formula; symmetry; case; theory; ionisation energy [eV]
Cd₃SeTe₂(11-20); No. 156; 8.9 Å slab; LDA; 5.52